{"formula": "stannic sulfide", "sg": "Fd-3m, #227", "experiment": "SnS2 (P-3m1): formation enthalpy -40 kcal/mol (298 K)", "xc": "MACE-MPA-0+D3(BJ) (machine-learned potential)", "heat of formation [eV/atom]": -0.6}
{"formula": "SnPt₂S₂Te₄", "case": "2D sheet", "xc": "DFT (r2SCAN)", "heat of formation [eV/atom]": -0.4}